* LiThNS (P4/nmm): r²SCAN effective mass of electrons in the (001) plane 0.42 m_e, electron effective mass me* along the c direction 17 m_e
* TlAgCa2Br6 (R3): r2SCAN+rVV10 effective mass of electrons in the (001) plane 0.64 m_e, electron effective mass me* along the c direction 3.0 m_e
* Na2InGaTe4 (I-4): r2SCAN+rVV10 effective mass of electrons in the (001) plane 0.24 m_e, electron effective mass me* along the c direction 0.28 m_e
* C14H15NO7 (P21): r2SCAN+rVV10 electron effective mass along the a axis 1.5 m_e